DFT results

## TaNb4 (I4/m), (001) surface, 9.8 Å film
HSE06 results
WF: 3.49 eV

## Y4Zn3Sn (R-3m), (10-10) surface, 7.3 Å film
r²SCAN+rVV10 results
WF: 3.41 eV

## ScHfAu4, (010) slab, film thickness ca. 9 Å, Miller indices {100} in the underlying tetragonal lattice, Hg substitution at the outermost Au positions
GAM results
WF: 3.86 eV

## Ag5In4 (010) (P-1), 9.1 Å slab
r²SCAN+D3(BJ) results
WF: 4.25 eV

## LaRuZn, (10-10) slab, ≈12-Å-thick layer with the outermost La substituted by Y, indices in the ordered crystal's lattice basis
HSE06 results
WF: 2.98 eV

## TiB (110) (Pnma), 5.4 Å slab
PBEsol results
WF: 3.88 eV

## Mg2Rh3In (010) (Cmmm), 13.2 Å slab
LDA results
WF: 4.59 eV

## SrCuSn2, (001) slab, ~9 Å thick, outermost Sn replaced by Al
HSE06 results
WF: 3.65 eV

## ScTiSnN (P63mc), (10-10) surface, 13.7 Å film
r²SCAN+SOC results
WF: 3.49 eV

## MnPdTe2 (R3m), ultrathin sheet, 2-layer slab
r2SCAN results
remark: doubtful
WF: 5.00 eV

## Ti2MnTe6, neutral Ti vacancy in a sheet, 27-atom cell
r2SCAN results
WF: 4.92 eV

## La3Rh4Ga2 (010) (C2/m), 8.4 Å slab
PBEsol results
WF: 3.36 eV

## Hf2IrPd (001) (C2/m), 13.3 Å slab
PBEsol results
WF: 4.43 eV

## Hf2WSi2 (100) (P4/mbm), 13.2 Å slab
r²SCAN+rVV10+SOC results
WF: 4.20 eV

## MgSc3In2 (P-3m1), (10-10) surface, 12.9 Å film
PBEsol results
WF: 3.61 eV

## Rb (I4/mmm), (001) surface, 5.3 Å film
r2SCAN results
WF: 1.93 eV
observed: Rb (Im-3m): work function 2.12 eV

## La8Ag2Al (110) (C2/m), 4.9 Å slab
r²SCAN+SOC results
WF: 2.82 eV

## Mg2Y3Ag (110) (P4/mmm), 5.2 Å slab
HSE06 results
WF: 3.53 eV

## FeCo6Ni5 (001) (Immm), 5.2 Å slab
r2SCAN results
WF: 4.58 eV

## Nb4W3 (0001) (R-3m), 19.4 Å slab
r2SCAN results
WF: 4.08 eV

## ZrAgAl (100) (I4mm), 10.6 Å slab
PBEsol results
WF: 3.89 eV

## TiPd2In (11-20) (P6_3/mmc), 8.7 Å slab
PBEsol results
WF: 4.22 eV

## BaIrSnGe (100) (P4/nmm), 10.5 Å slab
PBEsol results
WF: 2.99 eV

## In3Se (11-20) (R-3m), 3.9 Å slab
vdW-DF3-opt1 results
WF: 4.17 eV